K2SnO3 in Pnma, #62, gap: HSE06, wavelength: 589, thickness: 500 by r2SCAN with independent particles and HSE06's gap, at long wavelengths => n(0) (IPA) 1.70, independent-particle birefringence Δn in the long-wavelength limit 0.035
SrCu2S2(100) surface in I4_1/amd, #141 by r²SCAN (remark: may be polar) => surface energy σ 0.61 J m-2